Computed values

When Ti substituting for Zn in spinel ZnGa2O4 (Fd-3m) (12.5% Ti) is calculated with DFT-HSE06 (remark: doubtful: the moment doesn't fit the electron count, so bands are partly filled on this k-mesh), the calculated widest gap near the Fermi level is 4.345 eV, the calculated gap between filled and empty levels is 0.000 eV, the net spin moment of the cell is 1.75 μB and the largest spin moment on one atom is 1.487 μB.

We ran r2SCAN+rVV10 on the (11-20) surface plane of rhombohedral MgLa2MnO6 (R-3) (11.0 Å thin film) (remark: doubtful: it includes the strain energy of another functional's geometry) and found that its surface energy is 1.57 J/m2.

We ran DFT-r2SCAN on Cu(As) (q = 0) in tetragonal CaCuAs (I41md) (30 atoms per supercell) and found that its mean outward shift of the defect site's first shell of neighbours is 0.028 Å and its largest shift of a host atom is 0.096 Å.

We ran r2SCAN+SOC on the (10-10) surface plane of trigonal Li2NbF6 (P-31m) (17.1 Å thin film) and found that its density of states within about 0.2 eV of the Fermi level is 1.320 states/eV per atom.

When orthorhombic Mg3Au2Zn2 (Cmmm) is calculated with PET-MAD-S 1.6 (machine-learned potential), the bulk modulus is 76 GPa.

When rhombohedral LiCrCoIO6 (R3) is calculated with MACE-MPA-0 (machine-learned potential) (remark: doubtful: it relaxed to a cell whose proportions differ from the given one's by over 8%), the bulk modulus is 87 GPa.

When tetragonal Cr4Al3 (I4/mmm) is calculated with DFT-PBEsol, the density of states within about 0.4 eV of the Fermi level is 0.577 states/eV per atom, the spin polarisation near the Fermi level is -0.79 % and the largest spin moment on one atom is 0.783 μB.

We ran DFT-HSE06 on the (100) surface plane of orthorhombic IrBiS (Pca21) (9.2 Å thin film) (remark: doubtful: it includes the strain energy of another functional's geometry) and found that its surface energy is 1.01 J/m2.

We ran DFT-HSE06 on orthorhombic CaAg2SiSe4 (I222) and found that its calculated smallest direct gap is 1.626 eV.

When Mo(Nb) (site 1 of 5) in tetragonal Nb14VPt (P4/mmm) (on 1 of 28 sublattice sites) is calculated with r2SCAN+SOC, the substitution energy is -0.24 eV.

We ran DFT-r2SCAN on orthorhombic In3GaP2As2 (Fmm2) and found that its lattice constant a is 8.320 Å, its lattice constant b is 8.349 Å and its lattice constant c is 11.78 Å.

We ran DFT-r2SCAN on rhombohedral V3MoO6 (R3) (remark: doubtful) and found that its density of states within about 0.4 eV of the Fermi level is 0.452 states/eV per atom, its spin polarisation near the Fermi level is 74.30 % and its largest spin moment on one atom is 1.565 μB.